Calculated properties

1. GaTi7N2 (Fm-3m), substitutional P on the N site (PN), 1 in 8: r2SCAN ΔE_sub 3.7 eV
2. Sc8BiSbTe6 (Fmm2): AM05 density of states within about 0.4 eV of the Fermi energy 0.667 states/eV per atom
3. AgCo4Se8 (F-43m): PET-OMat-S (machine-learned potential) (remark: without LO-TO splitting) highest-frequency Γ mode without LO–TO splitting 253 cm^-1
4. CuPdSr2As2 (P-6m2), neutral As antisite on the Cu site (AsCu), 24-atom cell, from the pure elements: r2SCAN formation energy E_f 0.4 eV